Q: What does DFT-r2SCAN give for KSrB12 in Fm-3m, no. 225?
A: The first-neighbor distance r(B–B) is 1.69 Å, the d_NN(K–B) is 3.08 Å and the d_NN(Sr–B) is 3.08 Å.